{"compound": "tetragonal MnFeCo", "space_group": "P4/nmm, #129", "method": "r2SCAN", "remark": "the magnetic order is undecided", "magnetic moment per atom [Bohr magnetons per atom]": 0.00}
{"compound": "ramsdellite manganese(IV) oxide", "method": "r2SCAN+U", "magnetic moment per atom [Bohr magnetons per atom]": 0.00}
{"compound": "tetragonal Mn9Cu2Al5", "space_group": "I4/mmm, #139", "method": "r2SCAN", "magnetic moment per atom [Bohr magnetons per atom]": 0.20}
{"compound": "Ba2ThP2", "space_group": "R-3m", "method": "r2SCAN+rVV10", "magnetic moment per atom [Bohr magnetons per atom]": 0.00}
{"compound": "tetragonal RbAuO", "space_group": "I4/mmm, #139", "method": "r2SCAN+rVV10", "magnetic moment per atom [Bohr magnetons per atom]": 0.00}
{"compound": "UB2", "space_group": "P6/mmm", "method": "PBE", "magnetic moment per atom [Bohr magnetons per atom]": 0.00}
{"compound": "tetragonal caesium tetraiodoaluminate", "space_group": "I-42m, #121", "method": "r2SCAN+rVV10", "magnetic moment per atom [Bohr magnetons per atom]": 0.00}
{"compound": "triclinic MnReO4", "space_group": "P-1, #2", "method": "r2SCAN", "magnetic moment per atom [Bohr magnetons per atom]": 0.00}
{"compound": "Hf2Ta2O9", "space_group": "P-1", "method": "r2SCAN", "magnetic moment per atom [Bohr magnetons per atom]": 0.00}
{"compound": "tetragonal TiVC2", "space_group": "I4_1/amd, #141", "method": "r2SCAN", "magnetic moment per atom [Bohr magnetons per atom]": 0.00}
{"compound": "GdHS", "space_group": "P63/mmc", "method": "PBE", "magnetic moment per atom [Bohr magnetons per atom]": 0.00}
{"compound": "orthorhombic Cs3Pd2O4", "space_group": "Cmcm, #63", "method": "r2SCAN+rVV10", "remark": "the magnetic order is undecided", "magnetic moment per atom [Bohr magnetons per atom]": 0.11}